Calculated properties

formula, symmetry, case, functional, remark, result, measured
(101)-oriented Bi2O2Te surface, No. 139, 7.7 Å film, PBE+D4, -, theoretical VBM–CBM gap 0.94 eV, -
NbY2LaO7, No. 63, -, DFT-PBE, doubtful, electron effective mass 1.80 m_e, -
ZrHfCo4Ge4, No. 65, -, MACE-MPA-0 (machine-learned potential), -, B_0 174 GPa, -
WTe2, -, two-dimensional crystal, DFT-HSE06, -, VBM depth below vacuum 5.01 eV, -
PdCu7, Pmmm, -, WC, -, DOS near E_F (about ±0.4 eV) 0.299 states/eV per atom, -
BiSbSeTe2, No. 10, "two-dimensional crystal, 2 layers", r2SCAN+D3(BJ), -, hole conductivity effective mass (directional harmonic mean) 0.420 m_e, -
K, Fm-3m, "neutral K vacancy, 27-atom cell, from the pure elements", DFT-PBEsol, -, energy of formation 0.31 eV, "K (bcc, Im-3m): vacancy formation energy = 0.34 eV"
4H-NbSe2, No. 187, "sulfur dopant on a selenium site (S(Se)) (site 2 of 4), 1 in 24", PBE+D3(BJ), -, substitutional energy -0.45 eV, -
MoAsF, No. 160, "two-dimensional crystal, 1 layer", DFT (LDA), -, theoretical VBM–CBM gap 1.11 eV, -
Sc3In2N5, C2/m, "Zr substituting for In, 1 in 6", DFT (LDA), doubtful: it includes the strain energy of another functional's geometry, substitutional energy -4.27 eV, -
(11-20)-oriented Hg2MgSTe2 surface, No. 156, 6.7 Å film, PBEsol+D3(BJ), doubtful: it includes the strain energy of another functional's geometry, specific surface energy 0.49 J/m², -
TaScO4, No. 7, -, DFT-PBEsol, -, cell parameter a 5.003 Å; b lattice parameter 5.068 Å; unit cell dimension c 5.133 Å; mass density 7.494 g/cc; ⟨d_NN⟩ 1.996 Å; conventional-cell β 99.30 °, -
(11-20)-oriented GaIn2N3 surface, No. 156, 3.4 Å film, DFT-PBEsol, -, ⟨d_NN⟩ 1.937 Å; distance between the top and bottom atomic planes of the slab 1.980 Å; closest atom–atom distance 1.839 Å, -
(11-20)-oriented Pb3C2Ge surface, No. 156, 3.9 Å film, WC, -, theoretical VBM–CBM gap 0.00 eV, -
In4B2P3As3, No. 8, -, DFT-r2SCAN, -, average volume per atom 21.5 Å3/atom, -
ZnLi6Cl8, No. 225, -, DFT-PBE, -, cell parameter a 10.33 Å, -
SnGe2, No. 164, "neutral tin on the germanium site (Sn(Ge)) (next to 4 Ge), 24-atom cell, Ge-rich", PET-OMat-S (machine-learned potential), -, energy of formation -0.17 eV, -
R-phase FeBiO3, -, "neutral iron vacancy (V(Fe)), 30-atom cell", DFT-PBEsol, -, net spin magnetic moment per cell 0.005 Bohr magnetons; maximum site-projected spin moment 3.672 Bohr magnetons, -
(100)-oriented ZnCd2Te3 surface, No. 119, 4.6 Å film, DFT-PBE, -, E_vac − E_CBM 3.40 eV, -
InGaAl2P4, Pm, "neutral In interstitial, 32-atom cell", DFT-PBEsol, -, maximum change in position of a host atom 2.878 Å, -
TaS2, R-3m, "sheet, 1 layer", vdW-DF2, -, enthalpy of formation -1.12 eV atom⁻¹, -
Sn2GeSe6, No. 12, -, PBE+D3(BJ), -, B_0 34 GPa, -
(11-20)-oriented CaSrSTe surface, No. 160, 8.8 Å film, PBE0@PBE, -, theoretical E_g^dir 3.495 eV, -
InAl3O6, R3, "neutral Al vacancy (site 1 of 3), 40-atom cell", rVV10, -, net spin magnetic moment per cell 2.999 Bohr magnetons; maximum site-projected spin moment 0.348 Bohr magnetons, -
MnP-type PdGe, Pnma, "(100) surface, 8.6 Å film", DFT-PBEsol, -, specific surface energy 1.57 J/m², -
(110)-oriented Al2CoPtRu2 surface, No. 99, 8.2 Å film, DFT-PBEsol, doubtful: it includes the strain energy of another functional's geometry, specific surface energy 2.31 J/m², -
RhPt2, No. 164, -, DFT-PBE, -, enthalpy of formation 0.00 eV atom⁻¹, -
(010)-oriented NbTiGe2 surface, No. 65, 7.0 Å film, DFT-PBEsol, -, specific surface energy 1.31 J/m², -
(0001)-oriented hexagonal GdCl3 surface, -, 8.1 Å film, DFT-r2SCAN, -, maximum site-projected spin moment 6.760 Bohr magnetons, -
Co2ZrSi2, I4/mmm, "(100) surface, 7.4 Å film", rev-vdW-DF2, doubtful: it includes the strain energy of another functional's geometry, specific surface energy 2.86 J/m², -
AuBe5-type ZrNi5, F-43m, "V substituting for Zr, 1 in 4", DFT-PBE, -, maximum site-projected spin moment 0.012 Bohr magnetons, -
(11-20)-oriented hexagonal TiB2 surface, -, 7.5 Å film, DFT-PBE, -, DOS near E_F (about ±0.2 eV) 0.445 states/eV per atom, -